We ran r2SCAN+rVV10//rev-vdW-DF2 on the elementary step HCOOH* ⟶ COOH* + H* on a Ru(10-15) surface precovered with 2,3-dimethylbutadiene at 1.2 nm⁻² (1.69 nm² cell, dmbd: 2,3-dimethylbutadiene) (remark: the same calculation in rev-vdW-DF2 missed its lab check on clean surfaces' barriers; any barrier to entering the layer is left out) and found that its E_TS relative to the gas-phase reactant is -1.03 eV.
We ran RPBE//rev-vdW-DF2 on the reaction SiHCl3* → SiCl3* + H* on Rh(100) (remark: it probably has a faster way to split; the saddle is mainly another motion than the bond's breaking; the top lies below the separated reactants or products) and found that its E_TS relative to the gas-phase reactant is 0.39 eV.
We ran RPBE//rev-vdW-DF2 on the decomposition of surface-bound NH3 to surface-bound NH2 and H on Mo(110) with 3.6 coadsorbed PF3 per nm² (cell cross-section 1.12 nm^2) (remark: any barrier to entering the layer is left out) and found that its E_TS relative to the gas-phase reactant is 0.10 eV.
When the formation of NH2* and H* from NH3* on the Ir(211) slab with Cp preadsorbed at a surface density of 1.6 nm⁻² (cell cross-section 1.82 nm^2) is calculated with optB88-vdW//rev-vdW-DF2 (remark: the same calculation in rev-vdW-DF2 missed its lab check on clean surfaces' barriers; any barrier to entering the layer is left out), the E_TS relative to the gas-phase reactant is -0.18 eV.